{"formula": "interstitial C near the SiO2 interfaces with the +c and −c polar faces of 4H-SiC (interface model 3)", "case": "0.9 Å into the amorphous SiO2 from interface 1, the Si face, (0001), of 4H-SiC against SiO2, bonded to 1 C + 1 H at charge +2, bonded to 1 C + 1 H + 1 Si at charge -2", "xc": "HSE06", "remark": "one site in one model; one charge is only metastable; the defect moves or rebonds away from this site; this method missed its lab check; includes rebonding", "vertical charge transition level (charge -1 to 0) above the valence-band maximum of 4H-SiC [eV]": 2.15, "Franck-Condon shift in the final state of the -1 → 0 charge transition [eV]": 1.31, "1D configuration coordinate offset ΔQ, charge states 0/-1 [amu^½ Å]": 5.3}